DFT results

[r²SCAN+rVV10] Ti adatom (single atom) on defect-free freestanding graphene, at the top of the penetration barrier (remark: the spin state depends on the k-mesh): atomic moment of titanium by Hirshfeld analysis = 0.29 μ_B, total spin magnetic moment = 2 μ_B